- MgO, complex of O-site N and a vacant O site, charge +2, spin 1/2, about C2 symmetry, nucleus: Mg with 4 O at 1.96 to 2.09 Å and 1 N at 2.07 Å, 2.07 Å from the atom with the most spin, mean of 2 alike: r²SCAN on HSE06 geometries C_Q(²⁵Mg) -9.49 MHz, Voronoi spin population of the atom -0.009 electrons
- 4H-SiC, complex of Si-site Mg and Si-site P, 4H polytype, charge 0, spin 1/2, on the quasi-cubic site of Si and the quasi-cubic site of Si, about C1 symmetry, nucleus: Mg with 4 C at 2.06 to 2.19 Å, part of the defect, 2.19 Å from the atom with the most spin: DD-PBE0 on HSE06 geometries C_Q(²⁵Mg) 15.6 MHz, Voronoi spin population of the atom 0.048 electrons
- GaN, complex of N-site F and Ga-site Mg, charge 0, spin 1/2, about C1 symmetry, nucleus: Mg with 1 F at 1.99 Å and 3 N at 2.01 to 2.02 Å, part of the defect, 3.32 Å from the atom with the most spin: HSE06 (remark: this charge is never the stable one) C_Q(²⁵Mg) 15.7 MHz, quadrupole asymmetry parameter 0.18, Voronoi spin population of the atom 0.030 electrons, l = 0 projected spin population in the atom's PAW sphere 0.001 electrons, p-orbital spin population in the atom's PAW sphere 0.002 electrons